r2SCAN gives Ge2BAs(114) surface [I-42d, #122] a specific surface energy of 1.2 J m⁻².
r2SCAN gives the (10-11) surface of Na8Tl7PbNi8F48 [P312] a specific surface energy of 0.5 J m⁻².